Simulation summary

According to HSE06-D3(BJ)//r2SCAN+rVV10 with a ωB97M-V cluster correction, the etch step (*N)2(*NH)Si(SH) + H2O(g) → (*N)2Si(OH)(SH)···*NH2 (H2O adding across the Si-N back bond (to *NH)) on (0001)-oriented β-Si₃N₄ covered by NH₂ and NH species at respective areal densities of 6.0 and 6.0 per nm² (cell area 1.50 nm²) (remark: r2SCAN+rVV10 missed its lab check on barriers) has an activation barrier relative to the adsorbed reactants of 1.96 eV, a ΔE‡ measured from the separated reactants of 1.56 eV and an activation energy of the reverse reaction of 0.78 eV. At the HSE06-D3(BJ)//r2SCAN+rVV10 with a ωB97M-V cluster correction level, the etch step (*Si)2(*SiH)SiBr + HF(g) → (*Si)2SiBrF + *SiH2 (HF breaking the Si-Si dimer bond) on Si(100)-(2×1):H with one H per dimer atom (cell area 1.18 nm²) (remark: r2SCAN+rVV10 missed its lab check on barriers) shows an activation barrier relative to the adsorbed reactants of 1.86 eV, a ΔE‡ measured from the separated reactants of 1.58 eV and an activation energy of the reverse reaction of 2.87 eV. According to ωB97M-V//r2SCAN+rVV10, the reaction O-H* + SiCl4 → O-SiCl3* + HCl on amorphous Al2O3 with 7.2 OH per nm² (1.11 nm² cell) (remark: r2SCAN+rVV10 missed its lab check on barriers; a higher saddle may lie on the way; includes a surface proton's move; one patch of a glass that a learned potential made; other bonds change too; the slab has a lower form) has an activation energy from the adsorbed state of 0.22 eV. According to optB88-vdW//r2SCAN+rVV10, the reaction Mo(PhEt)2 → Mo(PhEt)* + PhEt* (Mo(PhEt)2 = bis(ethylbenzene)molybdenum) at a full inhibitor layer of bis(dimethylamino)dimethylsilane (bound by SiMe2(NMe2)2 → SiC4H12N* + C2H6N*; 1.1 per nm²) on bare TiN(100) (1.78 nm² cell) (remark: not checked against measurements; from a constrained structure, not a true saddle) has an activation energy from the adsorbed state of 4.59 eV. According to RPBE//r2SCAN+rVV10, the reaction O-Hf(C5H5)(NMe2)2* + H2 → O-HfH(C5H5)(NMe2)* + HNMe2 (co-reactant's ligand exchange; following O-H* + HfCp(NMe2)3 → O-Hf(C5H5)(NMe2)2* + HNMe2; the grafted Hf is bonded to one O of the surface) on α-cristobalite SiO₂(101) surface with a single-silanol density of 4.9 nm⁻² (1.63 nm² supercell) (remark: r2SCAN+rVV10 missed its lab check on barriers; a lower path may exist) has an activation barrier relative to the adsorbed state of 1.37 eV and an apparent barrier referenced to separated reactants of 1.42 eV. According to HSE06-D3(BJ)//r2SCAN+rVV10, the reaction NH3(g) → NH2* + H* (dissociative adsorption; NH2 goes to the Ga atom and H to the N atom) at two bonded surface atoms (bare Ga and bare N) on clean GaN(101̄0) with one Sc atom substituted at the nearest same-type surface site not bonded to the reaction site (1.32 nm² supercell) (remark: r2SCAN+rVV10 missed its lab check on barriers; the adsorbed state is at another site) has an activation barrier relative to the adsorbed state of 0.92 eV. At the HSE06-D3(BJ)//r2SCAN+rVV10 level, the etch step COF2(g) → COF (on 1 O) + F (on 1 Ti) (COF2 breaking its C-F bond) on bare (110) surface of rutile TiO₂ (1.15 nm² supercell) (remark: not checked against measurements; sensitive to the slab's thickness) shows an activation barrier relative to the adsorbed state of 0.91 eV, an energy of the TS referenced to the separated reactants of 0.25 eV, an E_a,rev of 2.04 eV and an overall barrier (largest rise from any state to a later one) of 0.91 eV. At the HSE06-D3(BJ)//r2SCAN+rVV10 level, the reaction APTES → Si(OEt)2(C3H8N)* + OEt* (with further changes of bonds; APTES = (3-aminopropyl)triethoxysilane) on a-HfO₂ slab with 6.7 surface OH per nm² (surface cell area 1.19 nm²) (remark: r2SCAN+rVV10 missed its lab check on barriers; a lower path may exist; one patch of a glass that a learned potential made) shows an activation energy from the adsorbed state of 1.01 eV and a transition-state energy referenced to the reactants at infinite separation of -1.24 eV. According to RPBE//r2SCAN+rVV10, the ligand transfer F* + TiCl4 → Cl* + TiFCl3, which hands Cl to a top Al atom (originally bonded to 5 F) on (011̄2) surface of α-AlF₃ at its pentacoordinate site (1.92 nm² supercell) (remark: r2SCAN+rVV10 missed its lab check on barriers; a higher saddle may lie on the way; a lower path may exist; the saddle may be that of another motion) has an activation barrier relative to the adsorbed state of 0.85 eV, an energy of the TS referenced to the separated reactants of 0.92 eV and a backward barrier from the adsorbed product state of -0.30 eV. According to rev-vdW-DF2//r2SCAN+rVV10, the etch step CH3F(g) → CH3 (on 1 Si) + F (on 1 Si) (CH3F breaking its C-F bond) on bare 4H-SiC(11-20) (1.07 nm² supercell) (remark: not checked against measurements; a lower path may exist; a spin crossing wasn't calculated) has an activation barrier relative to the adsorbed state of 0.56 eV and an energy of the TS referenced to the separated reactants of -0.10 eV. At the rev-vdW-DF2//r2SCAN+rVV10 level, the reaction O-H* + Mo(C6H6)2 → O-Mo(C6H6)(C6H6·H)* on m-ZrO₂(1̄11) hydroxylated with 4.5 bridging OH nm⁻² (surface cell area 1.33 nm²) (remark: r2SCAN+rVV10 missed its lab check on barriers; a lower path may exist; from a constrained structure, not a true saddle) shows an activation energy from the adsorbed state of 2.71 eV. According to rev-vdW-DF2//r2SCAN+rVV10, the reaction SiH2Cl2 → SiH2Cl* + Cl* (dissociative adsorption) on uncovered Cu(111) surface (0.88 nm² supercell) (remark: r2SCAN+rVV10 missed its lab check on barriers) has an activation barrier relative to the adsorbed state of 0.45 eV, an apparent barrier referenced to separated reactants of 0.08 eV, a reverse reaction barrier of 0.77 eV and an overall energy barrier (largest rise from any state to a later one) of 0.45 eV.